Computed values

DFT-PBEsol predicts that the (100) surface of Ru3Ga in I4/mmm (5.6 Å film) has a density of states N(E) averaged over approximately EF ± 0.2 eV of 1.537 states/eV per atom.
PW91 predicts that PdCu3As2 in P-4m2 has a density of states N(E) averaged over approximately EF ± 0.2 eV of 0.337 states/eV per atom.
DFT-PBE gives the (110) surface of TiRhCoAl in P4mm (4.2 Å film) a density of states N(E) averaged over approximately EF ± 0.2 eV of 0.765 states/eV per atom.
DFT-r2SCAN predicts that fluorite-type CoSi2 in Fm-3m has a density of states N(E) averaged over approximately EF ± 0.2 eV of 0.321 states/eV per atom and a mean Fermi velocity ⟨vF⟩ of 7.859 10⁵ m/s.